Q: What does DFT-r2SCAN give for Co$_{2}$VTiSb$_{2}$ in No. 122?
A: The density is 7.70 g/cm³, the energy above competing phases is 36 meV/atom, the cohesive energy is 4.39 eV/atom and the states at Fermi level is 0.26 per eV per atom.

Task: estimate the DFT-r2SCAN result for Pd6PH3 in P4mm.
Answer: density 9.89 g/cm³, energy above competing phases 36 meV/atom, cohesive energy 3.73 eV/atom and states at Fermi level 0.24 per eV per atom

Q: What does DFT-PBEsol give for calcium gallate (CaGa$_{2}$O$_{4}$) in No. 19?
A: The density is 5.02 g/cm³ and the energy above competing phases is 70 meV/atom.

Q: What does r2SCAN+rVV10 give for HgCdAs2P2 in C2221?
A: The density is 6.25 g/cm³, the energy above competing phases is 40 meV/atom and the cohesive energy is 2.60 eV/atom.

Task: estimate the r2SCAN+rVV10 result for NiAs-type PtSn in P63/mmc.
Answer: density 12.95 g/cm³, energy above competing phases -83 meV/atom, cohesive energy 5.35 eV/atom and states at Fermi level 0.34 per eV per atom
When it is measured, the density is 13.18 g/cm³ (niggliite, nickeline group).

Task: estimate the r2SCAN+rVV10 result for CuRbTeS$_{3}$ in No. 198.
Answer: density 3.45 g/cm³ and cohesive energy 3.30 eV/atom

Q: What does r2SCAN+rVV10 give for Ba11CdTe4O24 in I41/a?
A: The density is 6.54 g/cm³, the energy above competing phases is -1 meV/atom and the cohesive energy is 5.10 eV/atom.

Q: What does DFT-r2SCAN give for La8TcNi in I-4m2?
A: The density is 6.21 g/cm³, the energy above competing phases is -3 meV/atom, the cohesive energy is 4.34 eV/atom and the states at Fermi level is 1.20 per eV per atom.

Q: What does r2SCAN+rVV10 give for AlCO$_{3}$F in No. 174?
A: The density is 2.41 g/cm³, the energy above competing phases is 60 meV/atom and the cohesive energy is 5.94 eV/atom.

Q: What does DFT-r2SCAN give for Nb$_{7}$Zr in No. 166?
A: The density is 8.29 g/cm³, the energy above competing phases is 46 meV/atom, the cohesive energy is 6.29 eV/atom and the states at Fermi level is 1.56 per eV per atom.

Task: estimate the DFT-r2SCAN result for V$_{11}$Ti$_{2}$Ga$_{11}$O$_{48}$ in No. 1.
Answer: density 5.18 g/cm³

Task: estimate the DFT-r2SCAN result for ThNi2Si2 in I4/mmm.
Answer: density 8.54 g/cm³, energy above competing phases 14 meV/atom, cohesive energy 5.77 eV/atom and states at Fermi level 0.50 per eV per atom
Experimentally, ThNi2Si2 (I4/mmm) has a density of 8.49 g/cm³ (ThCr2Si2 type, X-ray density, X-ray diffraction).

Task: estimate the DFT-r2SCAN result for Na3Mg3Sc3TeSe8 in Cm.
Answer: density 3.87 g/cm³, energy above competing phases 31 meV/atom and cohesive energy 4.03 eV/atom

Q: What does r2SCAN+U give for HgCu$_{2}$O$_{4}$ in No. 88?
A: The density is 8.38 g/cm³.

Task: estimate the r2SCAN+rVV10 result for CdGa2SnP4 in I-4.
Answer: density 4.57 g/cm³, energy above competing phases 20 meV/atom and cohesive energy 3.45 eV/atom

Q: What does DFT-r2SCAN give for Cr$_{2}$VC$_{2}$ in No. 63?
A: The density is 6.18 g/cm³, the energy above competing phases is 78 meV/atom and the states at Fermi level is 0.60 per eV per atom.

Q: What does r2SCAN+D4 give for HfMgTe$_{2}$IBr in No. 156?
A: The density is 5.83 g/cm³ and the energy above competing phases is 17 meV/atom.

Q: What does DFT-r2SCAN give for strontium orthosilicate (Sr$_{2}$SiO$_{4}$) in No. 14?
A: The density is 4.54 g/cm³, the energy above competing phases is -57 meV/atom and the cohesive energy is 6.08 eV/atom.
In experiments on Sr2SiO4 (phase not stated), the density is 4.5 g/cm³.

Q: What does r2SCAN+rVV10 give for CdBiI$_{2}$ in No. 164?
A: The density is 6.48 g/cm³, the energy above competing phases is 28 meV/atom and the cohesive energy is 2.20 eV/atom.

Q: What does r2SCAN+U give for Cu$_{2}$Y$_{2}$O$_{5}$ in No. 189?
A: The density is 5.14 g/cm³.

Q: What does DFT-r2SCAN give for HfTe in P-6m2?
A: The density is 10.84 g/cm³, the energy above competing phases is 42 meV/atom, the cohesive energy is 5.08 eV/atom and the states at Fermi level is 0.09 per eV per atom.

Task: estimate the r2SCAN+rVV10 result for TaAuO$_{4}$ in No. 15.
Answer: density 9.50 g/cm³, energy above competing phases 65 meV/atom and cohesive energy 5.76 eV/atom

Q: What does rev-vdW-DF2 give for Na2PdTeS in Cm?
A: The density is 4.26 g/cm³ and the energy above competing phases is 85 meV/atom.

Task: estimate the DFT-r2SCAN result for VNbTe$_{2}$Cl$_{6}$O$_{2}$F$_{8}$ in No. 6.
Answer: density 3.47 g/cm³, energy above competing phases 32 meV/atom and cohesive energy 3.86 eV/atom